Calculated properties

formula & space group & functional & formation energy referenced to the P6322 phases of SeO₃ and WO₃ [meV/atom] \\
\hline
WSeO₆ & P312 & r²SCAN & -36.93 \\